DFT results

With transition-state theory on r²SCAN+rVV10, we obtain for the reaction [C6H6N]* + GaCl3 → Cl* + [C6H6N]GaCl2 at a full inhibitor layer of aniline (bound by aniline + OH* → C6H6N* + H2O; 4.5 per nm²) on amorphous Al2O3 with 7.2 OH per nm² (1.11 nm² cell, gas at 10 Pa) (remark: not checked against measurements; an unconfirmed saddle; one patch of a glass that a learned potential made; the slab has a lower form; with estimated vibrations) a base-10 logarithm of the per-site net rate in s⁻¹ at 150 °C, assuming no competing reactions of -16.1, a base-10 logarithm of the per-site net rate in s⁻¹ at 250 °C, assuming no competing reactions of -13.4 and a base-10 logarithm of the per-site net rate in s⁻¹ at 350 °C, assuming no competing reactions of -11.6.
Calculations on the reaction [C5H4N]* + Ru(chd)(CO)3 → [C5H4N]Ru(chd)(CO)2* + CO (Ru(chd)(CO)3 = tricarbonyl(1,3-cyclohexadiene)ruthenium) at a full inhibitor layer of pyridine (bound by pyridine → C5H4N* + ½ H2; 4.7 per nm²), less one molecule per cell, on bare Cu(111) (1.48 nm² cell, gas at 10 Pa) with transition-state theory on optB88-vdW//r²SCAN+rVV10 (remark: not checked against measurements; from a constrained structure, not a true saddle; the final products' energy is unknown; with estimated vibrations) yield a base-10 logarithm of the per-site net rate in s⁻¹ at 150 °C, assuming no competing reactions of -29.3, a base-10 logarithm of the per-site net rate in s⁻¹ at 250 °C, assuming no competing reactions of -23.7 and a base-10 logarithm of the per-site net rate in s⁻¹ at 350 °C, assuming no competing reactions of -19.9.